Computed values

At the r2SCAN+rVV10 level, Zr2TaSe6 (C2/m, No. 12) shows a λ at the reflectance dip of 400 nm and a dip reflectance of 19 %.
According to r2SCAN, Sc2MgNb (Cmmm, No. 65) has an interband ε_2 at 0.5 eV of 60, an interband ε_2 at 0.75 eV of 54, an interband ε_2 at 1 eV of 40, an interband ε_2 at 1.25 eV of 26, an interband ε_2 at 1.5 eV of 24 and an interband ε_2 at 2 eV of 19.
According to r2SCAN, Ac6OsO12 (R-3) has a μ_0M_s of 0.070 T.
At the r2SCAN level, Nb8PdSi2Sb4 (I-42m) shows a volume-normalized absorption cross section of a small nanosphere in water (400–700 nm) of 13 μm²/μm³ and a volume-normalized absorption cross section of a small nanosphere in water (700–1350 nm) of 4.4 μm²/μm³.
According to r2SCAN, ScCoCuSi2 (I-4m2) has a rigidity modulus of 81.0 GPa, an E of 204 GPa, a negative ratio of transverse to axial strain of 0.26, a density of 5.27 g/cc, a bulk modulus of 139 GPa and an elastic anisotropy index Aᵁ of 0.10.
At the r2SCAN level, NiAs-type IrSn (P63/mmc) shows an interband ε_2 at 3 eV of 7.2 and an interband ε_2 at 5 eV of 12.
At the r2SCAN level, Co2AsTe (P-6m2, No. 187) shows a Drude plasma frequency of 4.31 eV, a Fermi-surface rms average of v_F of 4.73 ×10⁵ m/s, an electrical resistivity times electron MFP of 14.4 ×10⁻¹⁶ Ω m², an ω_p,min of 4.15 eV, a maximum plasma frequency of 4.38 eV and a product of bulk resistivity and mean free path (ρ_0λ) along the optimal axis of 13.8 ×10⁻¹⁶ Ω m².
At the r2SCAN level, SrTiSi3O9 (P-6c2, No. 188) shows a splitting of the top two valence bands of 0.12 eV.